Computed values

| Formula | System | Method | Remark | Surface-normal component of the infrared intensity per cell [km/mol] |
|---|---|---|---|---|
| AlN(10-10) with all Al on-top sites singly occupied by NH₂ and all N on-top sites by H | band of the scissor of NH2 bonded to Al and Hf (mixed with the scissor of NH2 bonded to Al; one mode per cell) at the reacting site after the step N-H* + HfCl4 → N-HfCl3* + HCl, cell area 0.9 nm² | HSE06-D3(BJ) | not checked against measurements; the product may have lower forms | 7.1 |
| OH-terminated α-cristobalite SiO₂(101) with 4.9 single Si-OH groups per nm² | band of the bend of CH bonded to two C and Hf (mixed with the Si-O stretch of OH bonded to Si; the 5th highest in wavenumber of 6 such; 2 modes per cell) at the reacting site after the step O-H* + HfCp(NMe2)3 → O-Hf(C5H5)(NMe2)2* + HNMe2, cell area 1.6 nm² | rev-vdW-DF2 | not checked against measurements; the product may have lower forms | 35 |
| dimerized Ge(100)-(2×1) slab with one Ge–OH and one Ge–H bond per dimer (all Ge–OH on the same side of the row) | band of the Ge-O stretch of O bonded to Ge and Hf (mixed with the Hf-O stretch of O bonded to Ge and Hf; motion of the slab's own bonds; the lower in wavenumber of 2 such; one mode per cell) at the reacting site after the step O-H* + Hf(NMe2)4 → O-Hf(NMe2)3* + HNMe2, cell area 1.3 nm² | r2SCAN+rVV10 | not checked against measurements; this method's intensities are noisy on Si and Ge, and weak ones by twofold or more; the product may have lower forms | 3.9 |
| amorphous Al₂O₃ surface with 7.2 OH groups per nm² | band of the symmetric C-H stretch of CH3 bonded to Si (3 modes per cell) at the reacting site after the step O-H* + SiMe3(NMe2) → O-SiMe3* + HNMe2, cell area 1.1 nm² | r2SCAN+rVV10 | not checked against measurements; one small patch, and a learned potential made the glass; the product may have lower forms | 6.5 |